Simulation summary

Task: estimate the PBEsol result for Ti substituting for Cu at the Σ5 (310)[001] symmetric tilt grain boundary in fcc Cu (one Ti atom per 0.20 nm² of boundary, pulled along its normal at 0 K with the lateral lattice held, 40-site bicrystal 3.6 Å across at its narrowest with boundaries 12 Å apart, strain counted from the clean bicrystal's length, tension positive) (remark: not fully relaxed).
Answer: stress along the loading direction at 24% strain 14.7 GPa

Q: What does RPBE give for the (10-13)[1-210] symmetric tilt boundary in hexagonal close-packed Ru (pulled along its normal at 0 K with the lateral lattice held, 44-site bicrystal 2.7 Å across at its narrowest with boundaries 13 Å apart, 450 eV cutoff, strain counted from the clean bicrystal's length, tension positive)?
A: The stress along the loading direction at 0% strain is -0.4 GPa, the stress along the loading direction at 3% strain is 14.0 GPa, the stress along the loading direction at 6% strain is 24.7 GPa, the stress along the loading direction at 9% strain is 31.7 GPa, the stress along the loading direction at 10.5% strain is 33.6 GPa and the stress along the loading direction at 11.25% strain is 31.7 GPa.

Q: What does PBEsol give for the Σ3 (112)[1-10] symmetric tilt grain boundary in bcc W (pulled along its normal at 0 K with the lateral lattice held, 20-site bicrystal 2.7 Å across at its narrowest with boundaries 13 Å apart, 450 eV cutoff, strain counted from the clean bicrystal's length, tension positive)?
A: The stress along the loading direction at 18% strain is 46.2 GPa, the stress along the loading direction at 21% strain is 48.4 GPa, the stress along the loading direction at 22.5% strain is 49.3 GPa and the stress along the loading direction at 23.25% strain is 49.6 GPa.

Task: estimate the RPBE result for A2 (bcc) Mo as an ideal crystal (pulled normal to (110) at 0 K with the lateral lattice held and no shear, in its smallest cell, which allows no slip, tension positive).
Answer: stress along the loading direction at 30% strain 40.8 GPa, stress along the loading direction at 33% strain 40.2 GPa and stress along the loading direction at 36% strain 39.3 GPa

Task: estimate the RPBE result for the Σ3 (111)[1-10] symmetric tilt grain boundary in fluorite CoSi2 (pulled along its normal at 0 K with the lateral lattice held, 30-site bicrystal 3.8 Å across at its narrowest with boundaries 15 Å apart, 450 eV cutoff, strain counted from the clean bicrystal's length, tension positive) (remark: a lower structure of the boundary may exist; the cell has a further fault beside this boundary; not fully relaxed).
Answer: stress along the loading direction at 15.75% strain 15.5 GPa, stress along the loading direction at 16.5% strain 15.8 GPa and stress along the loading direction at 18% strain 16.7 GPa